Computed values

BBiO3 [P21/c]
functional: DFT-r2SCAN
number of electrons in occupied 6s states per Bi atom: 1.8
normalized first moment of the occupied Bi 6s projected density of states about the VBM: -8.40 eV
number of electrons in occupied 6p states per Bi atom: 1.3
normalized first moment of the occupied Bi 6p projected density of states about the VBM: -4.33 eV
number of electrons in occupied 2p states per B atom: 1.0
normalized first moment of the occupied B 2p projected density of states about the VBM: -4.93 eV

NaNp3S8Tl3 [R-3m]
functional: r2SCAN+rVV10
electron density-of-states effective mass: 3.6 m_0
effective density of states for electrons at T = 300 K: 1.7e+20 cm⁻³
energy difference from the first conduction band to the next with the same spin: 0.00 eV
energy offset to the CBM of the other spin channel: 0.11 eV
effective hole mass: 1.5 m_0
m_dh*: 1.3 m_0

BaPt2Ga5 [Immm]
functional: DFT-r2SCAN
E_f: -0.70 eV/atom

LaSiTe3 [P21/c]
functional: r2SCAN+rVV10
C46: -0.5 GPa

AgHfIn2 [P4/mmm]
functional: DFT-r2SCAN
Drude plasma frequency: 4.76 eV
square root of the mean-square Fermi velocity: 7.32 ×10⁵ m/s
λ × ρ_0: 17.3 ×10⁻¹⁶ Ω m²
minimum plasma frequency: 4.52 eV
largest principal plasma frequency: 5.21 eV
product of bulk resistivity and mean free path (ρ_0λ) along the optimal axis: 14.3 ×10⁻¹⁶ Ω m²

Al2InIr2NiTi3 [Amm2]
functional: DFT-r2SCAN
V/N: 15.3 A^3/atom

HfMgNiPt [F-43m]
functional: DFT-r2SCAN
DOS at the Fermi level (SOC included): 0.45 per eV per atom
binding energy per atom relative to free atoms (SOC included): 5.07 eV/atom

Y3NbPd12 [P4/mmm]
functional: DFT-r2SCAN
B_0: 152 GPa